{"compound": "monoclinic ZrO2", "space_group": "P21/c", "system": "F on O's site next to N on O's site", "method": "hybrid DFT (HSE06)", "binding energy (F_O• + N_O•• ⇌ (F_O-N_O)•••, positive if bound) [eV]": -0.23, "binding energy (F_O• + N_O′ ⇌ (F_O-N_O)×, positive if bound) [eV]": 0.31, "binding energy (F_O× + N_O′ ⇌ (F_O-N_O)′, positive if bound) [eV]": 0.19}
{"compound": "Hf4NbC4", "space_group": "I4/m", "method": "DFT (r2SCAN)", "formation enthalpy [eV atom⁻¹]": -0.9}